First-principles data

We ran r2SCAN+rVV10 shifted to the HSE06 gap on monoclinic Ag2 Rb2 Se4 U1 in C2/m, no. 12 and found that its RI at 589 nm (close to the ab-plane normal) is 2.36, its RI at 589 nm (vibration direction 7° from a) is 2.64 and its refractive index for 589 nm light polarised parallel to the b-axis is 2.65.